Simulation summary

| Formula | Space group | System | Method | Mean distance to the nearest neighbour [Å] | Distance between the film's outermost nuclei [Å] | Shortest distance between two atoms [Å] |
|---|---|---|---|---|---|---|
| Ni-Fe compound NiFe | C2/m | (1 0 0) facet, 4.1 Å thick film | PBE | 2.416 | 2.027 | 2.404 |